DFT results

Within rev-vdW-DF2, adsorbed SiCl2I2 on Si-terminated Mo5Si3(110) is found to have a shortest I–Mo bond length between adsorbate and surface of 2.83 angstrom, an intra-adsorbate Cl–Si bond length of 2.06 angstrom and a max. Si-I bond length (adsorbate) of 2.66 angstrom.